Calculated properties

EV93 gives rhombohedral Cd4HgSTe4(11-20) (No. 160) (6.8 Å slab) a computed bandgap energy of 1.5 eV. WC gives an In dopant on an Au site in L12 AuCu3 (1/8 substitution) a density of electronic states g(E) within roughly 0.4 eV on either side of the Fermi level of 0.312 states/eV per atom. HSE06 hybrid DFT gives a (010)-oriented surface of orthorhombic Ba3Ag5 intermetallic (No. 63) (11.6 Å slab) a computed bandgap energy of 0.0 eV. DFT-LDA gives a neutral N vacancy defect (site 2 of 5) in orthorhombic gallium aluminum nitride (GaAl7N8) (No. 42) (supercell of 64 atoms) a total magnetization of the cell of 1 μB and a maximum site-projected spin moment of 0.306 μB. r2SCAN+SOC gives a neutral La vacancy defect (3-fold site) in rhombohedral lanthanum phosphide (La3P2) (No. 166) (35-atom host supercell, P-rich regime) (remark: doubtful: it includes the strain energy of another functional's geometry) an energy of formation of 0.4 eV. HSE06 hybrid DFT gives monoclinic Pb3Sn3SeTe5 (No. 10) a computed E_LUMO − E_HOMO of 0.170 eV. r2SCAN meta-GGA gives Ni substituting for Au (14-fold site) in Ca4Au3Sb (I4/mmm) (1 in 12) a substitutional energy of 2.2 eV. HSE06 hybrid DFT predicts that a (0001)-oriented surface of trigonal Ta3W4Mo2 intermetallic (No. 164) (16.5 Å slab) has an E_vac − EF of 3.7 eV. r2SCAN meta-GGA gives AgCd2GaTe4 (Pm) a bulk modulus of 41 GPa. TASK predicts that a (001)-oriented surface of orthorhombic lead tin sulfide (Pb2SnS3) (No. 71) (12.4 Å slab) has a computed Eg (direct) of 1.730 eV. r2SCAN meta-GGA gives a (101)-oriented surface of tetragonal Mg4Pd5Bi intermetallic (No. 123) (9.5 Å slab) a specific surface energy of 1.3 J/m^2. HSE06 hybrid DFT gives a neutral Pt antisite on the Nb site (site 2 of 6) in orthorhombic Nb14RuPt intermetallic (No. 65) (supercell of 32 atoms) a density of electronic states g(E) within roughly 0.4 eV on either side of the Fermi level of 0.652 states/eV per atom. SevenNet-0 (machine-learned potential) gives a Mn dopant on a vanadium site (site 1 of 2) in rhombohedral V4Mo3 intermetallic (No. 166) (1/16 substitution) a substitutional energy of 0.2 eV. r2SCAN+rVV10 predicts that melilite-type Ba2CuGe2O7(100) (8.5 Å slab) has a maximum site-projected spin moment of 0.574 μB. GAM gives an O dopant on a N site (next to 3 Al and 1 Sc) in hexagonal scandium gallium aluminum nitride (ScGaAlN3) (No. 186) (1/18 substitution) (remark: doubtful: it includes the strain energy of another functional's geometry) a substitutional energy of -1.3 eV. DFT (PBEsol) predicts that tetragonal Zr2Sn intermetallic (No. 139) has a computed bandgap energy of 0.0 eV. DFT-LDA gives a (110)-oriented surface of tetragonal Sr4ZnIn3 intermetallic (No. 123) (13.9 Å slab) a density of electronic states g(E) within roughly 0.2 eV on either side of the Fermi level of 0.694 states/eV per atom. rVV10 gives a sheet of Re2SSeTe2 (P-1) (1 layer) a cleavage energy of 0.4 J/m^2. r2SCAN+SOC predicts that a Hg dopant on an Al site in β1-Cu3Al (1/8 substitution) has a density of electronic states g(E) within roughly 0.4 eV on either side of the Fermi level of 0.261 states/eV per atom. DFT (PBEsol) gives a (010)-oriented surface of monoclinic NbRh intermetallic (No. 11) (13.6 Å slab) a specific surface energy of 2.5 J/m^2. TPSS predicts that a neutral native Sr interstitial in rhombohedral barium strontium vanadium oxide (Ba2SrV2O8) (No. 166) (supercell of 26 atoms) has a computed maximum gap around the Fermi energy of 3.373 eV and a computed E_LUMO − E_HOMO of 0.000 eV. r2SCAN+rVV10 predicts that a (110)-oriented surface of tetragonal TiAuAl intermetallic (No. 107) (8.3 Å slab) has an E_vac − EF of 4.5 eV. r2SCAN-L gives the (001) surface of ZrMoGe (Pnma) (16.6 Å film) (remark: doubtful: it includes the strain energy of another functional's geometry) a specific surface energy of 2.1 J/m^2. MACE-MPA-0 (machine-learned potential) predicts that a (100)-oriented surface of tetragonal YAu2Al2 intermetallic (No. 139) (10.2 Å slab) has a specific surface energy of 1.1 J/m^2.